V_O–La_Hf defect associate at the (011) wall between head-to-tail 90° domains in polar Pca2₁ HfO2, a twin that exchanges b and c, by the operation (a,c,b), charge +1, defect at (0.5, 0, 0.5) and (0.25, -0.25, 0.75) of the non-polar parent's cell, 3-fold O site, one defect per 74 Å² of wall; HSE06 on r²SCAN+rVV10 geometries (remark: not checked against measurements; the periodic cell distorts the wall's potential step; the wall slides freely from some places; uncorrected for its images' field, which can attract the wall); binding energy to the wall (positive if they attract) 0.847 eV
4H-SiC(0001), with one OH on each top Si atom, after replacing 12.2 OH per nm² by F, 0.98 nm² cell; r²SCAN+rVV10 (remark: a rebuilt layer, which a real surface needn't reach; from a provisional projection; on the hexagonally stacked one of this polytype's two terraces; the starting surface has a lower form); mean ICOHP of the intact back bonds to C before the modification (surface Si bonded to 1 F of the added atoms) -7.27 eV; mean ICOHP of the intact back bonds to C after the modification (surface Si bonded to 1 F of the added atoms) -7.28 eV
amorphous SiO2 bearing 4.1 OH groups per square nanometer, C atom (in a molecule with no bond to the surface; bonded to 2 H, O and C) of intact adsorbed BuOH, coverage 0.69 per nm²; HSE06 ΔSCF on r²SCAN+rVV10 geometries (remark: not checked against measurements; one small patch, and a learned potential made the glass; the surface is metastable, as it has a lower form); core-level C 1s binding-energy shift (relative to C bonded to 2 H, O and C in gaseous BuOH) -0.14 eV
reaction Zn(O2CH)(g) + e⁻ → Zn⁺(g) + O2CH(g) + 2e⁻; PBE0-D3(BJ)//ωB97X-D3(BJ) (remark: not checked against measurements); thermochemical threshold energy at 0 K 11.39 eV
free pair of neutral gallium atoms, lowest electronic state found, classical scattering by the repulsive part of the potential, Ga striking Ga at rest, by laboratory energy; scalar-relativistic r²SCAN (remark: not checked against measurements); nuclear stopping cross section (at 200 eV) 365 eV Å²; nuclear stopping cross section (at 600 eV) 699 eV Å²; nuclear stopping cross section (at 2000 eV) 1270 eV Å²; nuclear stopping cross section (at 6000 eV) 1940 eV Å²
amorphous Si3N4 slab bearing 4.3 NH2 and 4.3 NH per square nanometer of surface, etch step (*N)2(*NH)Si(NH2) + HF(g) → (*N)2SiF(NH2)···*NH2 (HF adding across the Si-N back bond (to *NH)), at the Si that starts bonded to N at 1.71, N at 1.71, N at 1.81 and N at 1.85 Å, 1.16 nm² cell; r²SCAN+rVV10 (remark: this method missed its lab check on barriers; a lower path may exist; its edge-sharing tetrahedra may be unusually reactive; one patch of a glass that a learned potential made; one site of one small amorphous model; other bonds change too; the surface is metastable, as it has a lower form); reverse barrier 3.62 eV
amorphous InGaO_x (In/Ga = 1/1), O atom (bonded to 2 In and 2 Ga; 3.29 Å from the defect) at interstitial H (charge +1; as a hydroxyl; nearest metals Ga at 2.5 Å, Ga at 2.7 Å, In at 2.7 Å, In at 2.7 Å and Ga at 2.8 Å); HSE06 on r²SCAN geometries (remark: such values missed their lab check; a learned potential made the glass; the sign means little, as η is near 1); quadrupole coupling C_Q of ¹⁷O 2.31 MHz
aqueous conversion of [Mg(C6H5O7)(H2O)3]⁻ (octahedral, singlet, ligand bound by 1 alcohol OH and 2 carboxyl O, protonated at coordinated alcohol O) to [Mg(C6H5O7)(H2O)4]⁻ (octahedral, singlet, ligand bound by 1 alcohol OH and 1 carboxyl O, protonated at coordinated alcohol O), balanced by liquid water; ligand, in any protonation state: citrate; r²SCAN-D4/SMD//B3LYP-D4 with no outer waters (remark: not checked against measurements); standard Gibbs energy change at 25 °C 18.5 kJ/mol
HfO2 (polar orthorhombic, Pca2_1) co-doped with La on 12.5% and Ti on 6.25% of cation sites, with charge-compensating vacancies on 3.12% of the O sublattice, stress-free, one quasi-random Hf26La4Ti2O62 cell, single domain, axis 1 the long one and 3 along the polarization as counted from fluorite; r²SCAN+rVV10 (remark: not checked against measurements; the polar phase is strongly distorted; functionals disagree widely); piezoelectric constant e33 -0.98 C/m²
amorphous Al2O3 surface bearing 7.2 OH groups per nm², reaction O-H* + MoCp2H2 → O-MoH(C5H5)2* + H2 (MoCp2H2 = bis(cyclopentadienyl)dihydridomolybdenum), 1.11 nm² cell, gas at 10 Pa; transition-state theory on rev-vdW-DF2//r²SCAN+rVV10 (remark: this method missed its lab check on sticking probabilities; one patch of a glass that a learned potential made; the slab has a lower form; with estimated vibrations); log10 of the rate constant of the reaction from the adsorbed state in s⁻¹ (250 °C) -9.5
WO2Cl(a) → WOCl(a) + O(a) on the Si-terminated (112) face of the tetragonal polymorph of WSi2; r²SCAN+rVV10//rev-vdW-DF2 (remark: the same calculation in rev-vdW-DF2 missed its lab check; the saddle has no imaginary mode on a rigid slab); activation barrier from the adsorbed reactant 1.34 eV
Ca3Ir4Ge4 in I-43m, No. 217, r2SCAN structure; r²SCAN + Boltzmann transport with a constant mean free path (remark: not checked against measurements); transverse orbital magnetoresistance Δρ/ρ (averaged over three axes, with field times mean free path at 100 T nm) 2.4 %; transverse orbital magnetoresistance Δρ/ρ (averaged over three axes, with field times mean free path at 1000 T nm) 65 %; longitudinal orbital magnetoresistance Δρ/ρ (averaged over three axes, with field times mean free path at 100 T nm) 1.5 %; longitudinal orbital magnetoresistance Δρ/ρ (averaged over three axes, with field times mean free path at 1000 T nm) 29 %
As in place of one Ni atom 1.7 Å below the Ni/Si-terminated NiSi(111) surface, axes b < a < c; RPBE on rescaled rev-vdW-DF2 geometries (remark: the same calculation in rev-vdW-DF2 missed its lab check on pure metals; metastable, as the impurity lies over 1 eV lower away from the site; reference state: metastable, as a structure with a displaced host atom lies over 1 eV lower); segregation energy (from the like site 4.0 Å deep, negative if this site is favored) -0.60 eV
amorphous multicomponent oxide with In, Ga and Zn cations in a mole ratio of 10:1:1, O atom (bonded to 3 In and 1 Zn at 2.13 to 2.28 Å), defect-free, quenched sample 2; r²SCAN with semicore states (remark: such values missed their lab check; a learned potential made the glass); quadrupole coupling C_Q of ¹⁷O 4.41 MHz
Ta in Im-3m, free-standing 1.17 nm thick (110) film, 5 atomic layers; r2SCAN meta-GGA (remark: this method missed its lab check on elements' work functions); work function 4.84 eV
gas-phase dissociative electron attachment e⁻ + GaH2(OSiMe3) → GaH(OSiMe3)⁻ + H; B2GP-PLYP-D3(BJ)//ωB97X-D3(BJ) (remark: not checked against measurements); thermochemical threshold energy at 0 K 1.65 eV
the reaction CN* → C* + N* on Cu(111); rev-vdW-DF2 (remark: this method missed its lab check; the surface itself rearranges); activation barrier from the adsorbed reactant 3.78 eV
N on O's site in amorphous In-Zn oxide (In:Zn = 1:1), at an O site originally bonded to Zn at 1.96 Å, In at 2.02 Å, In at 2.14 Å; HISS (remark: a learned potential made the glass; not checked against measurements, and a related check on crystals missed; one site in one model); transition level below conduction band (+1/-1) 0.68 eV; transition level above valence band (+1/-1) 2.29 eV
the aqueous oxidation of the Ge-Si bond of Ge(SiH3)2(OH)-SiH3 (a cluster model of SiGe) by peracetic acid, 3 further explicit waters, etchant at 1 mol/L, multistep oxidation; r²SCAN-D4/SMD//B3LYP-D4 (remark: this method missed its lab check; the vibrations don't confirm a saddle); Gibbs energy of the first transition state relative to the separated reactants (Si-O forms, 25 °C) 66.7 kJ/mol
bilayer of WSSe (Se-W-S from the bottom) on WSe2 sliding from AbA BcB to AbA CaC stacking, sites lettered from the bottom, anions in capitals, strained to a common lattice; optB86b-vdW (remark: not checked against measurements; sensitive to the choice of valence shells); interlayer binding energy (in AbA CaC stacking) 24.56 meV/Å²; sliding barrier (out of AbA CaC stacking) 14.94 meV per unit cell; sliding barrier per area (out of AbA CaC stacking) 1.621 meV/Å²; sliding barrier (out of AbA BcB stacking) 14.69 meV per unit cell; peak interlayer shear stress (out of AbA CaC stacking) 435 MPa
gas-phase dissociative ionization e⁻ + AlCl(OMe) → AlCl⁺ + OCH3 + 2 e⁻; CCSD(T)//ωB97X-D3(BJ) (remark: not checked against measurements); thermochemical threshold energy at 0 K 12.09 eV
H⁻ formation from gaseous SnH(NH2)2 by electron-induced ion-pair dissociation, leaving Sn(NH2)2⁺; CCSD(T)//ωB97X-D3(BJ) (remark: not checked against measurements); thermochemical threshold energy at 0 K 8.82 eV
gas-phase dissociative electron attachment e⁻ + MoO2Cl(NEtMe) → MoO2Cl⁻ + NEtMe; ωB97M-V//ωB97X-D3(BJ) (remark: not checked against measurements; a ground state's spin is unsure); thermochemical threshold energy at 0 K 0.97 eV
surface reaction CH3C(O)CHC(CH2)O* + O* ⟶ CH2C(O)CHC(CH2)O* + OH* on the Ni(111) slab; rev-vdW-DF2 (remark: the barrier may be too low, as DFT didn't follow the whole path); C-H distance in the transition state (breaking bond) 1.57 Å; H-O distance in the transition state (forming bond) 1.11 Å; magnitude of the transition state's imaginary frequency (rigid slab) 451 cm-1; net Bader charge on the adsorbate in the transition state -1.61 e; zero-point correction to the forward barrier -0.12 eV
N in place of one Cu atom 3.5 Å below the Al-terminated θ-CuAl2(001) surface, N relaxes off the site; BEEF-vdW on rescaled rev-vdW-DF2 geometries (remark: the same calculation in rev-vdW-DF2 missed its lab check on pure metals; metastable, as the impurity lies lower away from the site); substitution energy (N taken from gaseous NH3 minus 3/2 H2, Cu returned to solid Cu) 1.25 eV
Si(100)-(2×1), with one H on each dimer atom, band of the symmetric Hf-Cl stretch of Cl bonded to Hf (one mode per cell) at the reacting site after the step Si-H* + HfCl4 → Si-HfCl3* + HCl, 1.2 nm² cell; rev-vdW-DF2 (remark: the product may have lower forms); mean length of the stretching bonds 2.313 Å
t-Hf0.75Zr0.25O2:La (P42/nmc) with 6.25% La on the cation sublattice and 1.56% charge-compensating V_O on the O sublattice, stress-free, one quasi-random Hf23Zr7La2O63 cell; r²SCAN+rVV10 (remark: the tetragonal cell is distorted, and is tetragonal only on average; the cell is held, and may deform if free; the atoms moved further after the cell was relaxed, which leaves some stress); effective polar phonon frequency 195 cm-1
fluorinated monoclinic ZrO2(-111), with 18.0 F per nm², ligand transfer F* + HCl → Cl* + HF, which hands Cl to a top Zr atom (originally bonded to 5 F and 3 O), 1.33 nm² cell; rev-vdW-DF2//r²SCAN+rVV10 (remark: not checked against measurements; the ligand ends on another atom; the starting site has a lower form; the surface is metastable, as it has a lower form); reaction energy (from the separated reactants to the separated products) 0.39 eV
wurtzite AlN with substitutional Hf (4.17% of cations) and substitutional C (4.17% of anions), stress-free, one quasi-random Al46Hf2C2N46 cell; r²SCAN+rVV10; mean Born effective charge of Al (perpendicular to c) 2.55 e; mean Born effective charge of Al (along c) 2.69 e; mean Born effective charge of Hf (perpendicular to c) 3.46 e; mean Born effective charge of Hf (along c) 4.87 e; mean Born effective charge of N (perpendicular to c) -2.59 e; mean Born effective charge of N (along c) -2.76 e
the aqueous oxidation of the In-N bond of In(OH)2(H2O)-NH2 (a cluster model of InN) by H2O2, 3 further explicit waters, etchant at 1 mol/L, multistep oxidation; LC-ωPBE-D3(BJ)/SMD//B3LYP-D4 (remark: this method missed its lab check; the metal has fewer neighbors than in many solids, so may react far more easily than its film; the metal may hold too few waters; ωB97M-V's barriers on metals are below measured ones); Gibbs energy barrier at 25 °C (largest rise from the reactants or any minimum reached first) 169.6 kJ/mol; log10 of the Eyring rate per bond in s⁻¹ (25 °C, 1 mol/L of etchant) -16.9
gaseous Mo(iPrCp)2H2⁻, doublet, anion of: dihydridobis(isopropylcyclopentadienyl)molybdenum; ωB97X-D3(BJ) (remark: the ion is at best metastable); iPrCp-Mo-iPrCp angle 128 degrees
2×1-reconstructed Ge(001), otherwise H-terminated, reaction SiH3* + H* → SiH2* + H2(g) (elimination from an adsorbed fragment; the group's H leaves with the other site's H) at neighbouring atoms of two dimers in one row (Ge-SiH3 and Ge-H), 2.56 nm² cell; HSE06-D3(BJ)//r²SCAN+rVV10 with a ωB97M-V cluster correction (remark: not checked against measurements; the path's product lies well above the lowest); reaction energy (to the separated products) 2.29 eV; reaction energy (to the adsorbed products, before desorption) 2.21 eV; desorption energy of the gaseous product 0.07 eV